{"formula": "amorphous-phase In₂O₃", "case": "reaction In-O + H2 → In-H + H-O of one molecule with one In-O bond, at one 2.13 Å bond picked for a low transition state, with the attacked In bonded to 5 O, and the leaving O to 4 In at angles of 102°, 112° and 141° to the bond, in the product", "xc": "r2SCAN+rVV10", "remark": "a learned potential made the glass; other bonds change too; reducing the cations instead may be far more favourable", "net atomic charge on the attacked In (Bader) [e]": 1.80, "q_Bader(leaving O) [e]": -1.25, "QTAIM charge of the molecule's attacking H atom [e]": -0.29, "AIM charge on the hydrogen atom being transferred [e]": 0.54}